## SnSc<sub>23</sub>Se<sub>24</sub>S<sub>24</sub> (P-1)
r2SCAN meta-GGA results
formation energy per atom: -1.64 eV atom⁻¹